DFT results

DD-PBE0 on HSE06 geometries predicts that a chromium dopant on a silicon site in 3C-SiC (3C polytype, charge 0, spin 1, about Td symmetry, nucleus: Si with 4 C at 1.89 Å, 5.34 Å from the atom with the most spin, mean of 12 alike) (remark: the isotropic part lacks core polarization) has an isotropic part of the ²⁹Si hyperfine tensor of -0.45 MHz and a ²⁹Si dipolar hyperfine coupling T (A∥ = a_iso + 2T) of -0.09 MHz.